First-principles data

At the r²SCAN level, Zr₁₀Ge₆C (P3̄1m) shows a plasma frequency of 2.36 eV, a root-mean-square Fermi velocity of 3.08 ×10⁵ m/s, a ρ_0 × λ of 30.1 ×10⁻¹⁶ Ω m², a minimum plasma frequency of 1.80 eV, a max. plasma freq. of 3.19 eV and a resistivity–mean free path product along the best axis of 19.5 ×10⁻¹⁶ Ω m².
According to r²SCAN, Mg2Rh5BeB2 (P4/mbm) has a plasma frequency of 4.81 eV, a root-mean-square Fermi velocity of 6.09 ×10⁵ m/s, a ρ_0 × λ of 13.4 ×10⁻¹⁶ Ω m², a minimum plasma frequency of 3.35 eV, a max. plasma freq. of 6.85 eV and a resistivity–mean free path product along the best axis of 6.70 ×10⁻¹⁶ Ω m².